[r2SCAN+rVV10] orthorhombic BaLaAgTeSe₂ (space group Cmcm): hydrostatic pressure coefficient of the energy gap = 4.8 meV/GPa, theoretical change in band gap per unit volumetric strain = -0.17 eV, theoretical V(∂Eg^dir/∂V) = -0.82 eV, bulk modulus = 35.5 GPa
[r2SCAN+rVV10] monoclinic C₂S₂Cl₄ (space group P2₁/c): hydrostatic pressure coefficient of the energy gap = -53.5 meV/GPa, theoretical change in band gap per unit volumetric strain = 0.60 eV, theoretical V(∂Eg^dir/∂V) = 0.84 eV, bulk modulus = 11.2 GPa
[r2SCAN+rVV10] tetragonal Ag₂CuTaTe₄ (space group P4̄2m): hydrostatic pressure coefficient of the energy gap = -52.6 meV/GPa, theoretical change in band gap per unit volumetric strain = 1.41 eV, theoretical V(∂Eg^dir/∂V) = 0.61 eV, bulk modulus = 26.9 GPa
[r2SCAN+U] brownmillerite-type Sr₂MnGaO₅: hydrostatic pressure coefficient of the energy gap = 20.5 meV/GPa, theoretical change in band gap per unit volumetric strain = -2.59 eV, theoretical V(∂Eg^dir/∂V) = -6.30 eV, volume dependence of the magnetic moment, ∂ln m/∂ln V = 0.25, bulk modulus = 126 GPa
[DFT (r2SCAN)] BaCa6O(AsO4)4 (space group R-3m): hydrostatic pressure coefficient of the energy gap = 43.2 meV/GPa, theoretical change in band gap per unit volumetric strain = -3.92 eV, theoretical V(∂Eg^dir/∂V) = -3.90 eV, bulk modulus = 90.7 GPa
[DFT (r2SCAN)] NaGaH3BP2O10 (space group C2/c): hydrostatic pressure coefficient of the energy gap = 87.5 meV/GPa, theoretical change in band gap per unit volumetric strain = -5.97 eV, theoretical V(∂Eg^dir/∂V) = -6.16 eV, bulk modulus = 68.2 GPa
[DFT (r2SCAN)] monoclinic LiNd₂IrO₆ (space group P2₁/c) (remark: 4f levels left out; 4f moments left out): hydrostatic pressure coefficient of the energy gap = -2.9 meV/GPa, theoretical change in band gap per unit volumetric strain = 0.36 eV, theoretical V(∂Eg^dir/∂V) = 0.36 eV, volume dependence of the magnetic moment, ∂ln m/∂ln V = 0.22, bulk modulus = 121 GPa
[DFT (r2SCAN)] Sr2La3PaN6 (space group C2/m): hydrostatic pressure coefficient of the energy gap = -37.6 meV/GPa, theoretical change in band gap per unit volumetric strain = 4.19 eV, theoretical V(∂Eg^dir/∂V) = 4.19 eV, bulk modulus = 111 GPa